Computed values

Q: What does r2SCAN ΔSCF on r2SCAN+rVV10 geometries give for a surface Ta atom (bonded to 10 Ta, and to O of the adsorbate; level with the adsorbate-free surface's top heavy atom; one of 4 alike) beside intact adsorbed Mo(CO)6 on bare (110)-oriented tantalum surface (areal coverage of 0.81 per square nanometer) (remark: its lab check passed, but had no case like this)?
A: The BE(Ta 4f7/2) relative to the Fermi edge with single-line experimental calibration is 22.19 eV, the E_B(Ta 4f7/2) − E_B(substrate Ta 4f7/2) is 0.62 eV, the Ta 4f7/2 CLS in the initial-state approximation, relative to the substrate peak is 0.75 eV and the final-state contribution to the Ta 4f7/2 core-level shift relative to the substrate peak is -0.13 eV.